DFT results

Within rev-vdW-DF2, Ga2AlAsSb2 (Cmc21, No. 36) (remark: doubtful: it includes the strain energy of another functional's geometry) is found to have an enthalpy of formation of -0.20 eV atom⁻¹.